## CsLiCdO₂ (space group P-1)
GGA-PBEsol results
remark: doubtful: it relaxed to a cell whose proportions differ from the given one's by over 8%
hole mass (harmonic mean over directions): 2.287 m_e
shear modulus (Hill average): 14.01 GPa
Young's modulus (Hill average): 38.32 GPa
Poisson's ratio (Hill average): 0.368
longitudinal speed of sound in a polycrystal: 3.475 km/s

## GaAl₄PSb₄ (space group Imm2)
r2SCAN+SOC results
hole mass (harmonic mean over directions): 0.180 m_e